Calculations on LaAu3Zn9 (space group C2/m, monoclinic) with r²SCAN yield a D(EF) with spin-orbit interaction of 0.40 per eV per atom.